Within r2SCAN, the Cd_Ni defect in nickel (sublattice concentration 1/27) is found to have a density of states within about 0.4 eV of the Fermi energy of 1.191 states/eV per atom, a spin polarization around the Fermi energy of -72.32 %, a total spin moment per cell of 17.37 μB and a maximum local spin moment of 0.779 μB.